{"compound": "NdBa2SbO6", "space_group": "R-3", "system": "Nd_Ba", "method": "DD-RSH-CAM", "remark": "4f levels left out", "transition level above valence band (+1/-1) [eV]": 5.31, "transition level below conduction band (+1/-1) [eV]": 1.83}
{"compound": "SrSiN2", "space_group": "P21/c", "system": "C on N's site, site 4e at 0.28 0.73 0.12", "method": "r²SCAN with HSE06 band edges", "unpaired electrons (charge +1)": 2, "unpaired electrons (charge 0)": 1, "unpaired electrons (charge -1)": 0.00}
{"compound": "CoCs2O3(001)", "space_group": "Cmce", "system": "outermost layer CsO, subsurface CsO and Co, from the bulk band edges", "method": "r²SCAN+U", "electron affinity [eV]": 2.39}
{"compound": "Sc2RuAg3", "space_group": "P4/mmm", "system": "(100) surface, ending in half a plane of RuAg2 over Sc2Ag", "method": "DFT (r2SCAN)", "outer atoms move out from slab middle (Ru) [Å]": -0.43}